DFT results

r2SCAN+U shifted to the HSE06 gap predicts that KMn₄P₃O₁₂ (space group Pnma) has an E_onset (direct absorption, α = 1/μm) of 5.57 eV, a theoretical offset of the absorption onset above the band gap of 1.15 eV, an E_onset (direct absorption, α = 10/μm) of 6.95 eV, an α_dir(589 nm) of 0.00 per μm and an ideal PCE at 0.5 μm absorber thickness (direct transitions only) of 0.0 %.